We ran r2SCAN on an O vacancy near the interface of amorphous Al2O3 on ZnO(11-20) (4.2 Å into the amorphous Al2O3 from interface 2, at a site bonded to 3 Al) (remark: one site in one model; one charge is only metastable; the same calculation in HSE06 missed its lab check) and found that its transition level above valence band of ZnO (+1/0) is 1.77 eV.